Compound & Space group & Functional & a-axis length [Å] & Lattice parameter c [Å] & Mass per unit volume [g/cm3] & Average nearest-neighbor distance [Å] \\
\hline
Cd4HgZnTe6 & P3m1 & HSE06 & 4.584 & 22.62 & 5.975 & 2.796 \\